Compound; Symmetry; Functional; Shear modulus [GPa]; Young's modulus [GPa]
hexagonal Ca1 Ni2 Zn3; No. 191; r2SCAN; 40; 105
BaZr2O5; Cmcm; r2SCAN; 53; 141